First-principles data

crystal & symmetry & case & method & remark & surface energy [J/m2] \\
\hline
FeSb$_{2}$O$_{6}$ & #136 & (100)-oriented surface, 4.7 Å film & N12 & doubtful: it includes the strain energy of another functional's geometry & 1.05 \\
chromium nitride Cr$_{3}$N$_{2}$ & #167 & (0001)-oriented surface, 7.1 Å film & GGA-PBEsol & - & 2.37 \\
Ti$_{3}$VCN$_{3}$ & #160 & (11$\bar{2}$0)-oriented surface, 5.9 Å film & HSE & doubtful: it includes the strain energy of another functional's geometry & 3.00 \\
ScSeS & #2 & (010)-oriented surface, 9.6 Å film & HISS & doubtful: it includes the strain energy of another functional's geometry & 0.26 \\
Sc6WSb2 & P-62m & (10-10) surface, 13.1 Å film & r²SCAN & - & 1.03 \\
RbNiBr3 & P63/mmc & (11-20) surface, 10.9 Å film & PET-OMat-S (machine-learned potential) & not the ground state & 0.12 \\
CaCo4As2 & P42/mnm & (100) surface, 14.4 Å film & HISS & doubtful: it includes the strain energy of another functional's geometry & 0.72 \\
silver sulfide AgS$_{2}$ & #205 & (001)-oriented surface, 9.2 Å film & HSE & doubtful: it includes the strain energy of another functional's geometry & 0.22 \\
Sr-Ca-Mg compound SrCa$_{4}$Mg & #123 & (110)-oriented surface, 8.5 Å film & HSE12s & doubtful: it includes the strain energy of another functional's geometry & 0.46 \\
potassium technetium oxide KTcO$_{3}$ & #11 & (001)-oriented surface, 6.5 Å film & BEEF-vdW & doubtful: it includes the strain energy of another functional's geometry & 0.16 \\
Ti$_{4}$InC$_{2}$P & #187 & (11$\bar{2}$0)-oriented surface, 4.7 Å film & HSE & doubtful: it includes the strain energy of another functional's geometry & 2.39 \\
MoMnGaC & P-3m1 & (11-20) surface, 7.4 Å film & r²SCAN & - & 2.11 \\
Nb2VAu2 & I4/mmm & (001) surface, 7.6 Å film & PET-OMAD-S (machine-learned potential) & - & 1.47 \\
Ru-Rh-Ni compound Ru$_{4}$Rh$_{3}$Ni & #187 & (11$\bar{2}$0)-oriented surface, 4.0 Å film & GGA-PBEsol & - & 3.23 \\
BaCa & P4/nmm & (100) surface, 11.7 Å film & r2SCAN+SOC & doubtful: it includes the strain energy of another functional's geometry & 0.42 \\
lanthanum antimonide LaSb & #123 & (110)-oriented surface, 11.7 Å film & optB86b-vdW & - & 0.87 \\
Mn-Fe-Sn compound MnFeSn$_{4}$ & #97 & (100)-oriented surface, 6.5 Å film & GGA-PBEsol & - & 1.11 \\
GdScGe & I4/mmm & (001) surface, 15.5 Å film & MACE-MPA-0 (machine-learned potential) & - & 0.67 \\
Sr-Mg-Au-Sn compound Sr$_{3}$Mg$_{2}$Au$_{3}$Sn & #38 & (010)-oriented surface, 13.5 Å film & GGA-PBEsol & - & 0.84 \\
Ac$_{2}$S$_{2}$Te & #164 & (11$\bar{2}$0)-oriented surface, 4.8 Å film & GGA-PBEsol & - & 0.61 \\
strontium calcium oxide Sr$_{2}$CaO$_{3}$ & #164 & (10$\bar{1}$0)-oriented surface, 9.2 Å film & SevenNet-l3i5+D3(BJ) (machine-learned potential) & - & 1.78 \\
strontium copper germanide SrCuGe & #187 & (11$\bar{2}$0)-oriented surface, 12.5 Å film & WC & doubtful: it includes the strain energy of another functional's geometry & 0.98 \\
Sr3Al2O6 & I4/mmm & (101) surface, 3.7 Å film & rigid-ion Morse (force field) & - & 1.02 \\
vanadium hafnium tantalum carbide VHf$_{2}$TaC$_{4}$ & #166 & (11$\bar{2}$0)-oriented surface, 7.9 Å film & r2SCAN+SOC & doubtful: it includes the strain energy of another functional's geometry & 3.40 \\